{"compound": "pristine Mo(110)", "system": "surface Mo atom (bonded to 10 Mo, and to Br of the adsorbate; level with the adsorbate-free surface's top heavy atom; one of 3 alike) beside reacted HBr (split into Br (on Mo) and H (on Mo)), surface concentration Γ = 0.89 nm⁻²", "method": "r2SCAN on r2SCAN+rVV10 geometries", "remark": "other products may be lower", "Bader effective charge of molybdenum in the ground state [e]": 0.08, "Mo Bader charge (core-hole state, incl. hole charge) [e]": -0.34}